Simulation summary

Ho5Rh3 in P63/mcm was studied in r²SCAN, where its mean Bader charge on holmium atoms equals 1.26 e and its mean Bader charge on rhodium atoms equals -2.11 e.
Within r²SCAN, Ti6Ir5Zn in C2/m is found to have a mean Bader charge on titanium atoms of 1.50 e, a mean Bader charge on iridium atoms of -1.74 e and a mean Bader charge on zinc atoms of -0.29 e.